First-principles data

r²SCAN+rVV10 gives the reaction GeH2(g) → GeH2* (addition to dangling bonds; the Ge atom bridges the two sites) at two neighbouring atoms of a step's edge (bare Si and bare Si) on otherwise H-terminated Si(001)-(2×1) with nonrebonded SB steps (4.73 nm² cell) (remark: not checked against measurements; a structure isn't fully relaxed; one of the step's bonds has already formed) an adsorption energy before reaction, E(adsorbed) − E(separated) of -2.12 eV. HSE06-D3(BJ)//r²SCAN+rVV10 with a CCSD(T) cluster correction predicts that the etch step (*O)2SiF2 + CH3F(g) → (*O)SiF3 + *OCH3 (CH3F breaking the Si-O back bond) on α-quartz SiO2(0001) with a surface F density of 9.7 nm⁻² (1.44 nm² cell) (remark: not checked against measurements) has an E_ads = E(surface + reactant) − E(surface) − E(reactant) of -0.18 eV and a product energy minus the sum of the isolated reactant energies of 0.47 eV.